Calculated properties

With r2SCAN+rVV10, we obtain for Al2CdSiN4 (space group Pnma) a formation energy of -1.19 eV/atom.
With r²SCAN, we obtain for Ta2Ir2InSb (tantalum iridium indium antimonide) (space group I-42d) a density of 13.74 g/cm³, an energy above competing phases of -44 meV/atom and a cohesive energy of 6.41 eV/atom.
With HSE06 with spin-orbit coupling where it matters, at 300 K, we obtain for Tl2SrTe2 (thallium strontium telluride) (space group P4/nmm) a density-of-states mass of the holes in HSE06 of 1.44 mₑ and a density-of-states mass of the electrons in HSE06 of 0.77 mₑ.
Calculations on SrCaO4 (space group C2/m) with r²SCAN yield a net magnetic moment of 0.00 μB/atom.
With r²SCAN, we obtain for Cu2ZnTiTe4 (copper zinc titanium telluride) (space group P-42m) a formation energy of -0.52 eV/atom.
With r2SCAN+U, we obtain for iron metagermanate (space group P-1) a net magnetic moment of 0.00 μB/atom.
With HSE, we obtain for Al2Si2O7 (space group C2/m) a theoretical band gap of 7.30 eV.
With anisotropic Eliashberg theory in PBEsol, we obtain for intermetallic Ca2Rh3In (space group R-3m) a superconducting temperature by anisotropic Eliashberg theory of 0.9 K.
With r2SCAN+rVV10, we obtain for Zn11Se10 (zinc selenide) (space group P-4m2) a density of 5.15 g/cm³, an energy above competing phases of 57 meV/atom and a cohesive energy of 2.90 eV/atom.
Calculations on Sn(PO4)F (space group Pnma) with the Bethe-Salpeter equation for an X-ray absorption spectrum (on r2SCAN's bands) (remark: at one of O's 3 sites) yield a cross-section at the first peak of the O K edge by the Bethe-Salpeter equation of 0.81 Mb.
Calculations on In3S4 (indium sulfide) (space group C2/m) with r²SCAN yield a formation energy of -0.70 eV/atom.
Calculations on Al7CuLiO14H5 (space group R3m) with r²SCAN yield a lowest optical vibration at Γ of 29 cm⁻¹, a highest vibration at Γ, with the longitudinal shift of 2043 cm⁻¹ and a mean frequency of the polar vibrations of 181 cm⁻¹.
Calculations on CsBa2Br5 (cesium barium bromide) (space group Cmcm) with HSE yield a theoretical band gap of 5.70 eV.
With an optimally tuned hybrid, we obtain for Ca7Si16O39 (space group P-3) a theoretical band gap of 9.11 eV.
With AMSET without the carriers' screening of phonons (r2SCAN's bands fitted to HSE06's, with spin-orbit coupling), we obtain for Ba2ZnN2 (barium zinc nitride) (space group I4/mmm) (temperature: 600, bands: hse06, carriers: electrons, doping: 19) a Seebeck coefficient with 10¹⁹ electrons per cm³ at 600 K by AMSET of -397 μV/K, a peak power factor with electrons at 600 K by AMSET of 6.6 μW/(cm K²), a peak power factor with electrons at 600 K by AMSET along the best axis of 11.5 μW/(cm K²), a ratio of the best axis's peak power factor with electrons at 600 K by AMSET to the worst axis's at that doping of 2.8 and a peak figure of merit with electrons at 600 K for an assumed lattice of 0.28.
Calculations on KGa5SnP6 (potassium gallium tin phosphide) (space group P3m1) (temperature: 300) with HSE yield a lattice thermal conductivity along c at 300 K by the Boltzmann equation in HSE06 of 2.77 W/(m K).